According to binary-encounter-Bethe (BEB) theory on Hartree-Fock orbitals with an ωB97M-V threshold, gaseous NiHF (name: fluorohydridonickel) (remark: not checked against measurements; its ionization threshold is unsure; Hartree-Fock's electronic state may differ from DFT's) has a total electron-impact ionization cross section at 100 eV of 4.26 Å², a total electron-impact ionization cross section at 200 eV of 3.91 Å², a total electron-impact ionization cross section at 500 eV of 2.69 Å² and a total electron-impact ionization cross section at 1000 eV of 1.77 Å².

At the binary-encounter-Bethe (BEB) theory on Hartree-Fock orbitals with an ωB97M-V threshold level, gaseous YCl3(CO) (name: carbonyltrichloroyttrium) (remark: not checked against measurements; Hartree-Fock's electronic state may differ from DFT's) shows a total electron-impact ionization cross section at 100 eV of 14.9 Å², a total electron-impact ionization cross section at 200 eV of 11.8 Å², a total electron-impact ionization cross section at 500 eV of 6.91 Å² and a total electron-impact ionization cross section at 1000 eV of 4.19 Å².